We ran DFT (r2SCAN) on GeSi2O6 (C2) and found that its formation energy is -2.59 eV per atom.
When a (001)-oriented surface of InPbCl$_{7}$ (C2/m) is calculated with r2SCAN+rVV10, the VBM depth below vacuum is 8.17 eV.
We ran DFT (r2SCAN) on VNa$_{3}$O$_{4}$ (Pnma) and found that its magnetic moment is 0.00 μB/atom.
When a stack of Au$_{3}$Pt on iridium on silver (111) at T = 150 °C is calculated with PBE, the metal–CO stretching wavenumber at the top site is 501 1/cm and the stretching frequency ν(C–O) for top-site CO is 2054 1/cm.
When a (111) diamond face strained by +3% with hydrogen on two thirds of its sites and NH$_{2}$ on the rest is calculated with hybrid DFT (HSE06), the E$_{vac}$ − E$_{VBM}$ is 4.06 eV and the vacuum level relative to the conduction band minimum is -1.07 eV.
We ran DFT (r2SCAN) on ZrSn3O8 (P2) and found that its formation energy is -2.30 eV per atom.
When Cu3Au-type Ir$_{3}$Ta is calculated with DFT-PBE, the magnetic moment is 0.00 μB/atom.
We ran DFT (r2SCAN) on Ti4VTe4 (I4/m) and found that its formation energy is -0.73 eV per atom.
When TaCoS$_{4}$ (P2$_{1}$/m) is calculated with r2SCAN+rVV10, the formation energy is -0.86 eV per atom.
When a (11$\bar{1}$)-oriented surface of ordered GeTe$_{0.5}$S$_{1.5}$ (C2) is calculated with r2SCAN+rVV10, the E$_{surf}$ is 0.49 J/m2.
We ran r2SCAN+rVV10 on a (130)-oriented surface of La$_{8}$Ca$_{3}$N$_{9}$H$_{2}$ (P$\bar{1}$) and found that its E$_{surf}$ is 0.82 J/m2.
We ran DFT (r2SCAN) on the (101) surface of NiPtSi (Pnma) (no spin) and found that its work function Φ is 5.12 eV.
We ran HSE06+D3 on Ga$_{2}$S$_{3}$ (I$\bar{4}$m2) and found that its theoretical minimum direct band gap is 2.86 eV, its theoretical density is 3.63 g cm⁻³ and its decomposition energy (negative if stable) is 119 meV atom⁻¹. When Ga2S3 (Cc) is measured, the band gap is 3.2 eV. When Ga2S3 (monoclinic, Cc) is measured, the density is 3.7 g/cm³ (298 K).
We ran HSE06+D3 on Hg$_{2}$PbCl$_{8}$ (C2/m) and found that its V/N is 27.6 Å^3/atom.
We ran RPBE on a layer of Pt$_{3}$Sn on the (0001) face of ruthenium (strain +1%, temperature 150 °C) and found that its minimum exchange energy with the second layer is 1.16 eV.
When SnF4 (I4/mmm) is calculated with optB86b-vdW, the formation energy is -2.47 eV per atom. In experiments on it, the formation enthalpy is -1188 kJ/mol (298.15 K).